Calculated properties

Y6In2C (Fm-3m)
functional: r2SCAN+SOC
density of states N(E) averaged over approximately E<sub>F</sub> ± 0.4 eV: 0.674 states/eV per atom

monoclinic Si<sub>2</sub>C (Cm, No. 8), carbon-site sulfur (SC) (site 1 of 4), 1 out of 12
functional: DFT (PBEsol)
density of states N(E) averaged over approximately E<sub>F</sub> ± 0.4 eV: 0.120 states/eV per atom

SrMg6Ga2 (P4/mmm)
functional: MN12-L
density of states N(E) averaged over approximately E<sub>F</sub> ± 0.4 eV: 0.504 states/eV per atom

orthorhombic Mg<sub>14</sub>ZrAl (Amm2, No. 38), magnesium-site silver (AgMg) (site 5 of 7), 1 out of 28
functional: r2SCAN meta-GGA
density of states N(E) averaged over approximately E<sub>F</sub> ± 0.4 eV: 0.421 states/eV per atom

trigonal Si<sub>3</sub>C<sub>2</sub>Sn (P3m1, No. 156), carbon-site phosphorus (PC) (site 2 of 4), 1 out of 12
functional: SCAN
density of states N(E) averaged over approximately E<sub>F</sub> ± 0.4 eV: 0.091 states/eV per atom

trigonal Y<sub>3</sub>Rh<sub>2</sub>AuIn<sub>3</sub> (P31m, No. 157), neutral indium-on-rhodium antisite defect (InRh), 27-atom supercell
functional: HISS
density of states N(E) averaged over approximately E<sub>F</sub> ± 0.4 eV: 0.460 states/eV per atom

tetragonal Nb<sub>5</sub>Ge<sub>2</sub>Sb (I4/mcm, No. 140), neutral interstitial hydrogen atom (H<sub>i</sub>), 32-atom supercell
functional: DFT (PBEsol)
remark: doubtful: it relaxed to a cell whose proportions differ from the given one's by over 8%
density of states N(E) averaged over approximately E<sub>F</sub> ± 0.4 eV: 0.570 states/eV per atom

monoclinic TiSnTaS<sub>6</sub> (Cm, No. 8), neutral sulfur-site vacancy (VS) (next to 1 Ta and 2 Ti), 27-atom supercell
functional: r2SCAN+D3(BJ)
density of states N(E) averaged over approximately E<sub>F</sub> ± 0.4 eV: 0.370 states/eV per atom

Ba3Ag2 (R-3), Au substituting for Ag, 1 in 12
functional: r2SCAN meta-GGA
density of states N(E) averaged over approximately E<sub>F</sub> ± 0.4 eV: 0.983 states/eV per atom

C14 YOs<sub>2</sub> (P6<sub>3</sub>/mmc, No. 194)
functional: DFT (PBEsol)
density of states N(E) averaged over approximately E<sub>F</sub> ± 0.4 eV: 0.930 states/eV per atom

tetragonal Ca<sub>2</sub>Ni<sub>4</sub>PAs<sub>3</sub> (P-4m2, No. 115)
functional: r2SCAN meta-GGA
density of states N(E) averaged over approximately E<sub>F</sub> ± 0.4 eV: 0.571 states/eV per atom

orthorhombic YRh<sub>2</sub>Bi<sub>2</sub> (Pmmn, No. 59), neutral bismuth self-interstitial (Bi<sub>i</sub>), 30-atom supercell
functional: r2SCAN+SOC
density of states N(E) averaged over approximately E<sub>F</sub> ± 0.4 eV: 0.520 states/eV per atom

Hf5TiC3N3 (P3m1), B substituting for N (site 2 of 3), 1 in 9
functional: r2SCAN meta-GGA
density of states N(E) averaged over approximately E<sub>F</sub> ± 0.4 eV: 0.223 states/eV per atom

tetragonal Sr<sub>2</sub>Pd<sub>4</sub>GeAs<sub>3</sub> (P-4m2, No. 115), neutral arsenic-site vacancy (VAs) (4-fold site), 30-atom supercell
functional: BEEF-vdW
density of states N(E) averaged over approximately E<sub>F</sub> ± 0.4 eV: 0.543 states/eV per atom

tetragonal Ti<sub>2</sub>SiSb<sub>3</sub> (P-4m2, No. 115), antimony-site bismuth (BiSb) (9-fold site), 1 out of 12
functional: DFT-LDA
density of states N(E) averaged over approximately E<sub>F</sub> ± 0.4 eV: 0.415 states/eV per atom

orthorhombic TiTaW<sub>4</sub> (Cmmm, No. 65), titanium-site vanadium, 1 out of 6
functional: HSE03
density of states N(E) averaged over approximately E<sub>F</sub> ± 0.4 eV: 0.609 states/eV per atom

tetragonal La<sub>2</sub>Ir<sub>4</sub>CuSi<sub>3</sub> (P-4m2, No. 115)
functional: r2SCAN+SOC
density of states N(E) averaged over approximately E<sub>F</sub> ± 0.4 eV: 0.477 states/eV per atom

orthorhombic Hf<sub>3</sub>Ti<sub>2</sub>C<sub>5</sub> (Immm, No. 71), neutral hafnium-site vacancy (VHf) (site 2 of 2), 30-atom supercell
functional: r2SCAN meta-GGA
density of states N(E) averaged over approximately E<sub>F</sub> ± 0.4 eV: 0.258 states/eV per atom

A15 V3Au (Pm-3n)
functional: r2SCAN+SOC
density of states N(E) averaged over approximately E<sub>F</sub> ± 0.4 eV: 1.329 states/eV per atom

Mg2TaPt3 (P4/mmm)
functional: r2SCAN meta-GGA
density of states N(E) averaged over approximately E<sub>F</sub> ± 0.4 eV: 0.402 states/eV per atom

tetragonal LaCu<sub>4</sub>P<sub>3</sub> (P4/mmm, No. 123), neutral interstitial oxygen atom (O<sub>i</sub>), 32-atom supercell
functional: DFT (PBEsol)
density of states N(E) averaged over approximately E<sub>F</sub> ± 0.4 eV: 0.331 states/eV per atom

RuRhNiAl3 (P4mm), Ga substituting for Al (next to 6 Al, 4 Ni and 4 Ru), 1 in 12
functional: DFT-LDA
density of states N(E) averaged over approximately E<sub>F</sub> ± 0.4 eV: 0.330 states/eV per atom

trigonal V<sub>10</sub>Ga<sub>6</sub>C (P-31m, No. 162), vanadium-site molybdenum (Mo<sub>V</sub>) (site 1 of 3), 1 out of 20
functional: DFT (PBEsol)
density of states N(E) averaged over approximately E<sub>F</sub> ± 0.4 eV: 0.722 states/eV per atom

monoclinic NbW<sub>3</sub>SSe<sub>7</sub> (Pm, No. 6), neutral selenium-on-tungsten antisite defect (SeW) (site 2 of 3), 24-atom supercell
functional: HSE06 hybrid DFT
density of states N(E) averaged over approximately E<sub>F</sub> ± 0.4 eV: 0.348 states/eV per atom